{"compound": "In₂GaAlO₆", "space_group": "P6̄m2", "system": "uniaxial strain ε = +1.5% along [0001]", "method": "DFT (PBE)", "strain energy E_s [meV per atom]": 1.634, "applied uniaxial stress (σ > 0 for tension) [GPa]": 2.974}